compound; case; method; remark; result
amorphous WO3 with 4.1 OH per nm² (a model of tungsten's native oxide), carrying the product of O-H* + Ru(cymene)(chd) → O-Ru(chd)(cymene·H)*; reaction Ru(chd)(cymene·H)* + H2 → RuH(chd)* + cymene·H2 (with further changes of bonds), 1.46 nm² cell, gas at 10 Pa; transition-state theory on optB88-vdW//r2SCAN+rVV10; "not checked against measurements; a lower path may exist; one patch of a glass that a learned potential made; other bonds change too"; "log10 of the net rate per site in s⁻¹ at 150 °C, ignoring competing reactions -9.5; log10 of the net rate per site in s⁻¹ at 250 °C, ignoring competing reactions -6.3; log10 of the net rate per site in s⁻¹ at 350 °C, ignoring competing reactions -4.3; log10 of the net rate per site in s⁻¹ at 450 °C, ignoring competing reactions -3.1"
bare Ru(0001); "reaction HfCp2Me2 → Hf(C5H5)Me2* + C5H5* (HfCp2Me2 = bis(cyclopentadienyl)dimethylhafnium) at a full inhibitor layer of acetic acid (bound by AcOH → C2H3O2* + ½ H2; 7.6 per nm²), less one molecule per cell,, 1.57 nm² cell, gas at 10 Pa"; transition-state theory on optB88-vdW//r2SCAN+rVV10; "not checked against measurements; a surface atom is drawn up, over an unknown barrier; from a constrained structure, not a true saddle; its electronic state is in doubt; with estimated vibrations"; log10(k/s⁻¹) from the adsorbed state at 250 °C -45.2
Si0.5Ge0.5(100)-(2×1), with one H on each dimer atom; reaction Ge-H* + SiH3Cl → Ge-Cl* + SiH4, 1.22 nm² cell, gas at 10 Pa; transition-state theory on optB88-vdW//r2SCAN+rVV10; "not checked against measurements; one random arrangement of the alloy"; 250 °C desorption rate constant of the gaseous product, as log10(k/s⁻¹) 12.9
clean Cu(111); "reaction RuO4 → RuO3* + O* at a full inhibitor layer of butyltrihydroxysilane (bound by Si(nBu)(OH)3 → SiC4H11O3* + ½ H2; 5.4 per nm²), less one molecule per cell,, 1.48 nm² cell, gas at 10 Pa"; transition-state theory on optB88-vdW//r2SCAN+rVV10; "not checked against measurements; from a constrained structure, not a true saddle; the inhibitors move aside, over an unknown barrier; the rate leaves out the wait in a deeper state, so may be far too fast; the reference layer relaxed to a lower form; the top may be a constrained point on the way into the layer; with estimated vibrations"; log10(k/s⁻¹) from the adsorbed state at 250 °C 4.3
bare Pt(111); "reaction C4H9S* + H2 → BuSH + H* at a full inhibitor layer of butanethiol (bound by BuSH → C4H9S* + ½ H2; 5.4 per nm²), 1.67 nm² cell"; rev-vdW-DF2//r2SCAN+rVV10; "r2SCAN+rVV10 missed its lab check on layers' densities and losses; a lower path may exist; the reference surface relaxed to a lower form"; "activation energy from the adsorbed state 0.81 eV; ΔE‡ relative to the separated reactants 0.77 eV; highest barrier measured from an on-path minimum 0.68 eV"
clean (100) surface of TiN; "reaction [CH3O3S]* + Ru(tmm)(CO)3 → [CH3O3S]Ru(tmm)(CO)2* + CO (Ru(tmm)(CO)3 = tricarbonyl(trimethylenemethane)ruthenium) at a full inhibitor layer of methanesulfonic acid (bound by MeSO3H → CH3SO3* + ½ H2; 5.6 per nm²), less one molecule per cell,, 1.78 nm² cell"; optB88-vdW//r2SCAN+rVV10; "not checked against measurements; from a constrained structure, not a true saddle; its electronic state is in doubt"; "ΔE‡ relative to the separated reactants 1.02 eV; activation energy from the adsorbed state 1.99 eV"
clean W(110); "Mo(CO)6 adsorbed on a full inhibitor layer of aniline (bound by aniline → C6H6N* + ½ H2; 2.7 per nm²), less one molecule per cell,, 1.48 nm² cell"; r2SCAN+rVV10; not checked against measurements; molecular adsorption energy (negative if bound) -0.60 eV
methyl-functionalized amorphous SiO2 (model of SiOCH) with 2.8 Si-CH3/nm² and 1.4 OH/nm²; "reaction O-H* + Ru(acac)3 → O-Ru(acac)2* + Hacac (Ru(acac)3 = tris(acetylacetonato)ruthenium) at a full inhibitor layer of (dimethylamino)trimethylsilane (bound by SiMe3(NMe2) + H* → SiC3H9* + C2H7N; 0.7 per nm²), 1.45 nm² cell, gas at 10 Pa"; transition-state theory on r2SCAN+rVV10; "not checked against measurements; an unconfirmed saddle; crowded by its periodic images; one patch of a glass that a learned potential made; the separated products may be too high; the slab may have a lower form; with estimated vibrations"; "log10 of the net rate per site in s⁻¹ at 150 °C, ignoring competing reactions -14.3; log10 of the net rate per site in s⁻¹ at 250 °C, ignoring competing reactions -11.8; log10 of the net rate per site in s⁻¹ at 350 °C, ignoring competing reactions -10.6"
hydroxylated wurtzite ZnO(0001), with 5.6 bridging OH per nm²; "tetrakis(dimethylamido)hafnium adsorbed on a full inhibitor layer of aniline (bound by aniline + OH* → C6H6N* + H2O; 4.9 per nm²), less one molecule per cell,, 1.44 nm² cell"; optB88-vdW//r2SCAN+rVV10; "not checked against measurements; the polar slab has an unscreened field"; molecular adsorption energy (negative if bound) -0.92 eV
clean WC(0001) (W-terminated); "reaction [C6H6N]* + Ru(tmm)(CO)3 → [C6H6N]Ru(tmm)(CO)2* + CO (Ru(tmm)(CO)3 = tricarbonyl(trimethylenemethane)ruthenium) at a full inhibitor layer of aniline (bound by aniline → C6H6N* + ½ H2; 3.4 per nm²), less one molecule per cell,, 0.88 nm² cell"; rev-vdW-DF2//r2SCAN+rVV10; "not checked against measurements; the layer has a lower form"; "ΔEr for forming the adsorbed products from the non-interacting reactants -1.68 eV; overall reaction energy, separated reactants to separated products 0.74 eV"
non-crystalline Al2O3 with 7.2 surface OH groups per square nanometer; "diethylzinc adsorbed on a full inhibitor layer of aniline (bound by aniline + OH* → C6H6N* + H2O; 4.5 per nm²), less one molecule per cell,, 1.11 nm² cell"; rev-vdW-DF2//r2SCAN+rVV10; "not checked against measurements; crowded by its periodic images; one patch of a glass that a learned potential made; the slab has a lower form"; molecular adsorption energy (negative if bound) -0.49 eV
amorphous HfO2 with 6.7 OH per nm²; "reaction OctSH → C8H17S* + H* (by S-H scission; OctSH = 1-octanethiol), 2.39 nm² cell, gas at 10 Pa"; transition-state theory on HSE06-D3(BJ)//r2SCAN+rVV10; "r2SCAN+rVV10 missed its lab check on sticking probabilities; one patch of a glass that a learned potential made; with estimated vibrations"; log10(k/s⁻¹) from the adsorbed state at 250 °C 9.1
amorphous MoO3, OH coverage 4.1 nm⁻² (native MoOx model); "reaction O-[C4H12NSi]* + HfCl4 → O-HfCl3* + [C4H12NSi]Cl at a full inhibitor layer of bis(dimethylamino)dimethylsilane (bound by SiMe2(NMe2)2 + H* → SiC4H12N* + C2H7N; 2.0 per nm²), less one molecule per cell,, 1.46 nm² cell"; r2SCAN+rVV10; "not checked against measurements; a surface atom is drawn up, over an unknown barrier; from a constrained structure, not a true saddle; one patch of a glass that a learned potential made; the reference layer relaxed to a lower form"; "ΔE‡ relative to the separated reactants 0.60 eV; activation energy from the adsorbed state 1.78 eV"
2×1-reconstructed Ge(100) with both atoms of each dimer terminated by one H apiece; tricarbonyl(trimethylenemethane)ruthenium adsorbed, 1.28 nm² cell; ωB97M-V//r2SCAN+rVV10; not checked against measurements; molecular adsorption energy (negative if bound) -0.52 eV
non-crystalline Ta2O5 with 4.7 surface OH groups per square nanometer; reaction O-H* + MoCp2H2 → O-MoH(C5H5)2* + H2 (MoCp2H2 = bis(cyclopentadienyl)dihydridomolybdenum), 1.27 nm² cell; r2SCAN+rVV10; "not checked against measurements; a structure isn't fully relaxed; one patch of a glass that a learned potential made; the slab has a lower form"; "ΔEr for forming the adsorbed products from the non-interacting reactants -1.18 eV; overall reaction energy, separated reactants to separated products -1.10 eV; energy of desorption of the volatile product 0.07 eV"
Si(100)-(2×1), with one NH2 and one H on each dimer, and every NH2 on the same side of the row; reaction Si-H* + MoO2Cl2 → Si-(MoO2Cl2·H)*, 1.18 nm² cell; HSE06-D3(BJ)//r2SCAN+rVV10; "r2SCAN+rVV10 missed its lab check on barriers; an approximate top, which may be no true saddle"; "activation energy from the adsorbed state 0.99 eV; ΔE‡ relative to the separated reactants -0.36 eV"
amorphous Si3N4 surface with 4.3 NH2 nm⁻² and 4.3 NH nm⁻²; "Mo(C6H6)2 adsorbed on a full inhibitor layer of acetylacetone (enol) (bound by Hacac + NH2* → C5H7O2* + NH3; 3.4 per nm²), 1.16 nm² cell"; optB88-vdW//r2SCAN+rVV10; "not checked against measurements; a structure isn't fully relaxed; one patch of a glass that a learned potential made; the slab has a lower form"; molecular adsorption energy (negative if bound) -0.77 eV
distorted cubic TaN(100), bare; "reaction HfCl4 → HfCl3* + Cl* at a full inhibitor layer of 3-hexyne (bound by hexyne → C6H9* + ½ H2; 3.2 per nm²), 1.54 nm² cell"; rev-vdW-DF2//r2SCAN+rVV10; "not checked against measurements; its electronic state is in doubt; the ideal slab's distortion is peculiar to this cell; the inhibitors move aside, over an unknown barrier"; ΔEr for forming the adsorbed products from the non-interacting reactants 0.74 eV
clean Ir(111); "reaction Hf(NMe2)4 → C8H23HfN4* + H* (by C-H scission; Hf(NMe2)4 = tetrakis(dimethylamido)hafnium) at a full inhibitor layer of aniline (bound by aniline → aniline*; 1.3 per nm²), 1.59 nm² cell"; r2SCAN+rVV10; an unconfirmed saddle; "atoms-in-molecules (AIM) charge of the reacting Ir atom at the transition state 0.00 e; atoms-in-molecules (AIM) charge of the reacting C atom at the transition state 0.38 e; atoms-in-molecules (AIM) charge of the reacting H atom at the transition state 0.01 e"
model of the native oxide film on cobalt, wurtzite CoO(0001) with bridging OH at a surface density of 5.7 nm⁻²; "reaction [C2H5O]* + Hf(NMe2)4 → NMe2* + [C2H5O]Hf(NMe2)3 (Hf(NMe2)4 = tetrakis(dimethylamido)hafnium) at a full inhibitor layer of ethanol (bound by EtOH + OH* → C2H5O* + H2O; 5.7 per nm²), 1.40 nm² cell, gas at 10 Pa"; transition-state theory on r2SCAN+rVV10; "not checked against measurements; an unconfirmed saddle; other bonds change too; with estimated vibrations"; decadic logarithm of the reverse reaction rate constant, k in s⁻¹, at 250 °C -1.8
bare TiN(100) compared with a-Si3N4 terminated by 4.3 NH2 and 4.3 NH groups per nm²; initial uptake of tris(acetylacetonato)rhodium with no inhibitor, precursor at 10 Pa; transition-state theory on r2SCAN+rVV10 (no better than guessing on published processes); "this method missed its lab check on sticking probabilities; first steps on ideal surfaces, not a film's selectivity; one patch of a glass that a learned potential made; the slab has a lower form; this approach missed its lab check on selectivity; uptake on Si3N4 may be too low; uptake on TiN(100) may be too high"; "log₁₀ of the uptake-rate ratio of TiN(100) to Si3N4 at 150 °C 15.3; log₁₀ of the uptake-rate ratio of TiN(100) to Si3N4 at 250 °C 13.4; log₁₀ of the uptake-rate ratio of TiN(100) to Si3N4 at 350 °C 12.3"